{"compound": "a-In–Ga–Zn–O with cation ratio In:Ga:Zn = 1:2:1", "system": "O atom (bonded to 2 Ga and 1 Zn; 3.36 Å from the defect) at interstitial H (charge +1; as a hydroxyl; nearest metals Ga at 2.3 Å, Ga at 2.6 Å, In at 2.7 Å, Ga at 2.8 Å and In at 3.0 Å)", "method": "HSE06 on r2SCAN geometries", "remark": "such values missed their lab check; a learned potential made the glass", "electric quadrupole coupling constant C_Q of the O-17 nucleus [MHz]": 4.29}
{"compound": "amorphous Ga-Zn oxide (Ga:Zn = 1:1)", "system": "O atom (bonded to 1 Ga and 3 Zn; 3.68 Å from the defect) at an O vacancy (charge +2; the missing O was bonded to 4 Zn; nearest metals Zn at 2.3 Å, Zn at 2.5 Å, Zn at 2.7 Å, Zn at 2.7 Å and Ga at 3.3 Å)", "method": "r2SCAN", "remark": "such values missed their lab check; a learned potential made the glass", "electric quadrupole coupling constant C_Q of the O-17 nucleus [MHz]": -4.26, "asymmetry η_Q of the quadrupole coupling tensor": 0.89}
{"compound": "a-In–Ga–Zn–O with cation ratio In:Ga:Zn = 2:3:1", "system": "O atom (bonded to 1 In and 3 Ga; 2.86 Å from the defect) at an O vacancy holding two H (charge 0; as two H on metals; the missing O was bonded to 1 In, 2 Ga and 1 Zn; nearest metals Ga at 2.0 Å, Ga at 2.2 Å, In at 2.3 Å, Zn at 2.8 Å and Ga at 3.4 Å)", "method": "r2SCAN", "remark": "such values missed their lab check; a learned potential made the glass", "electric quadrupole coupling constant C_Q of the O-17 nucleus [MHz]": -2.71, "asymmetry η_Q of the quadrupole coupling tensor": 0.82}
{"compound": "amorphous In-Zn oxide (In:Zn = 1:5)", "system": "O atom (bonded to 1 In and 3 Zn; 3.75 Å from the defect) at interstitial H (charge -1; as a hydroxyl; nearest metals Zn at 2.3 Å, Zn at 2.3 Å, Zn at 2.6 Å, In at 2.6 Å and In at 2.6 Å)", "method": "r2SCAN", "remark": "such values missed their lab check; a learned potential made the glass; metals trap two of the electrons, and in HSE06 such forms are almost never as stable as charge +1", "electric quadrupole coupling constant C_Q of the O-17 nucleus [MHz]": 1.77, "asymmetry η_Q of the quadrupole coupling tensor": 0.49}
{"compound": "a-In-Ga-O (cation ratio In:Ga = 2:1)", "system": "O atom (bonded to 3 In; 3.79 Å from the defect) at interstitial H (charge -1; as H on metal; nearest metals Ga at 1.7 Å, In at 1.9 Å, In at 2.9 Å, In at 3.2 Å and Ga at 3.6 Å)", "method": "HSE06 on r2SCAN geometries", "remark": "such values missed their lab check; a learned potential made the glass; usually not the lowest form at this charge", "electric quadrupole coupling constant C_Q of the O-17 nucleus [MHz]": 6.04}
{"compound": "amorphous In-Ga-Zn oxide (In:Ga:Zn = 3:2:1)", "system": "O atom (bonded to 2 In and 2 Ga; to 2 In and 1 Ga without the defect; 3.28 Å from the defect) at an O vacancy holding two H (charge 0; as two H on metals; the missing O was bonded to 2 In, 1 Ga and 1 Zn; nearest metals Zn at 1.7 Å, Ga at 2.0 Å, In at 2.8 Å, In at 2.8 Å and In at 3.2 Å)", "method": "LAK on r2SCAN geometries", "remark": "such values missed their lab check; a learned potential made the glass; includes a lasting rearrangement of the glass", "electric quadrupole coupling constant C_Q of the O-17 nucleus [MHz]": -1.74}
{"compound": "a-In–Ga–Zn–O with cation ratio In:Ga:Zn = 5:1:6", "system": "O atom (bonded to 2 In and 2 Zn at 2.08 to 2.16 Å), quenched sample no. 7, free of defects", "method": "LAK on r2SCAN geometries", "remark": "such values missed their lab check; a learned potential made the glass", "electric quadrupole coupling constant C_Q of the O-17 nucleus [MHz]": 2.52}
{"compound": "a-Ga-Zn-O (cation ratio Ga:Zn = 1:2)", "system": "O atom (bonded to 1 Ga and 3 Zn; 3.86 Å from the defect) at an O vacancy holding one H (charge +1; as H on metal; the missing O was bonded to 2 Ga and 1 Zn; nearest metals Zn at 1.9 Å, Ga at 2.0 Å, Ga at 2.4 Å, Zn at 3.2 Å and Ga at 3.3 Å)", "method": "HSE06 on r2SCAN geometries", "remark": "such values missed their lab check; a learned potential made the glass", "electric quadrupole coupling constant C_Q of the O-17 nucleus [MHz]": -2.21}